Simulation summary

According to r²SCAN+rVV10, Br₄I₂OsTl₂ (C2/m) has an occupation n_6s per Tl atom of 2.0, an occupied Tl 6s band center relative to the valence band maximum of -4.46 eV, an occupation n_6p per Tl atom of 0.9, an occupation n_5d per Os atom of 6.4, an occupied Os 5d band center relative to the valence band maximum of -3.20 eV and an occupation n_5p per I atom of 5.1.

At the r2SCAN level, ClGa₃Na₄O₁₂Si₃ (P4̄3n) shows an energy above the convex hull of 0.0 meV/atom, an E_coh of 5.20 eV per atom and a D_calc of 2.85 g/cm3.

According to r2SCAN, Ca₂MnS₃ (Pnma) has a m*h,b of 6.2 m₀, an a-axis hole mass mh,a of 6.7 m₀ and a hole effective mass along [001] of 11 m₀.

At the r2SCAN level, SrIr2Al2 (P4/nmm) shows a cell volume per atom of 19 Å^3/atom.